| Compound | Space group | Functional | avg. distance from O to its 6 NNs [Å] | avg. distance from S to its 6 NNs [Å] |
|---|---|---|---|---|
| monoclinic Ba5 O1 S5 Sr1 | Cm | DFT-HSE06 | 2.979 | 3.157 |
| monoclinic O2 S1 Sc6 Zr3 | C2/m | DFT-r2SCAN | 2.271 | 2.471 |